DFT results

Na3Cr2ZrS6 in C2/m by r2SCAN meta-GGA => average QTAIM charge of Na 0.86 e, average QTAIM charge of Cr 1.36 e, average QTAIM charge of Zr 2.20 e, average QTAIM charge of S -1.25 e
Ca7SnGe2N2 in Cmmm by r2SCAN meta-GGA => average QTAIM charge of Ca 1.35 e, average QTAIM charge of Sn -2.46 e, average QTAIM charge of Ge -1.44 e, average QTAIM charge of N -2.05 e
TlNpO4 in C2/c by r2SCAN meta-GGA => average QTAIM charge of Tl 0.86 e, average QTAIM charge of Np 2.95 e, average QTAIM charge of O -0.95 e
C19H15BiO4S in P-1 by r2SCAN+rVV10 => average QTAIM charge of H 0.06 e, average QTAIM charge of C 0.01 e, average QTAIM charge of Bi 1.55 e, average QTAIM charge of O -1.29 e, average QTAIM charge of S 2.54 e
Pt5SnP in P4/mmm by r2SCAN meta-GGA => average QTAIM charge of Pt -0.31 e, average QTAIM charge of Sn 1.20 e, average QTAIM charge of P 0.35 e
Y6PtSe5 in C2/m by r2SCAN meta-GGA => average QTAIM charge of Y 1.76 e, average QTAIM charge of Pt -2.82 e, average QTAIM charge of Se -1.55 e
Zr4N3S in P6_3/mmc by r2SCAN meta-GGA => average QTAIM charge of Zr 1.85 e, average QTAIM charge of N -1.98 e, average QTAIM charge of S -1.47 e
Na2TcF7 in C2/c by r2SCAN meta-GGA => average QTAIM charge of Na 0.92 e, average QTAIM charge of Tc 2.71 e, average QTAIM charge of F -0.65 e
SrInGaF6 in P312 by r2SCAN meta-GGA => average QTAIM charge of Sr 1.73 e, average QTAIM charge of In 0.97 e, average QTAIM charge of Ga 2.18 e, average QTAIM charge of F -0.81 e
C10H10Cl4MnN2 in C2/c by r2SCAN+rVV10 => average QTAIM charge of N -1.36 e, average QTAIM charge of H 0.23 e, average QTAIM charge of Mn 1.44 e, average QTAIM charge of C 0.20 e, average QTAIM charge of Cl -0.76 e
LaY3Ti4O12 in Pm by r2SCAN+U => average QTAIM charge of La 2.09 e, average QTAIM charge of Y 2.22 e, average QTAIM charge of Ti 2.04 e, average QTAIM charge of O -1.41 e
Ca2Mg3Ag4 in Cmce by r2SCAN meta-GGA => average QTAIM charge of Ca 1.37 e, average QTAIM charge of Mg 1.34 e, average QTAIM charge of Ag -1.69 e
BaSr2Pd2 in Cmc21 by r2SCAN+rVV10 => average QTAIM charge of Ba 0.90 e, average QTAIM charge of Sr 0.95 e, average QTAIM charge of Pd -1.40 e
BaNiIrGe2 in I-4m2 by r2SCAN meta-GGA => average QTAIM charge of Ba 1.28 e, average QTAIM charge of Ni -0.04 e, average QTAIM charge of Ir -0.89 e, average QTAIM charge of Ge -0.18 e
Mg2NiAuN in P4/mmm by r2SCAN meta-GGA => average QTAIM charge of Mg 1.67 e, average QTAIM charge of Ni 0.23 e, average QTAIM charge of Au -1.70 e, average QTAIM charge of N -1.86 e
Sc5Au3 in P6_3/mcm by r2SCAN meta-GGA => average QTAIM charge of Sc 1.40 e, average QTAIM charge of Au -2.32 e
La3In in I4/mmm by r2SCAN meta-GGA => average QTAIM charge of La 0.53 e, average QTAIM charge of In -1.60 e
C18H12F2O6 in P21/c by r2SCAN+rVV10 => average QTAIM charge of C 0.40 e, average QTAIM charge of H 0.10 e, average QTAIM charge of O -1.19 e, average QTAIM charge of F -0.70 e
potassium triselenide (K2Se3) in Cmc2_1 by r2SCAN+rVV10 => average QTAIM charge of K 0.80 e, average QTAIM charge of Se -0.54 e
Cu2ZnSiSe4 in Pmn21 by r2SCAN meta-GGA => average QTAIM charge of Cu 0.42 e, average QTAIM charge of Zn 0.83 e, average QTAIM charge of Si 2.10 e, average QTAIM charge of Se -0.94 e
PrBC in P2_12_12_1 by r2SCAN meta-GGA => average QTAIM charge of Pr 1.58 e, average QTAIM charge of B 0.86 e, average QTAIM charge of C -2.44 e
C8H17ClF2N3O2P in P-1 by r2SCAN+rVV10 => average QTAIM charge of F -0.67 e
Ba4U3O10 in C2 by r2SCAN+U => average QTAIM charge of Ba 1.56 e, average QTAIM charge of U 2.51 e, average QTAIM charge of O -1.38 e
C16H17NO2S in P2_1 by r2SCAN+rVV10 => average QTAIM charge of C -0.01 e, average QTAIM charge of H 0.06 e, average QTAIM charge of O -1.38 e, average QTAIM charge of N -1.19 e, average QTAIM charge of S 3.06 e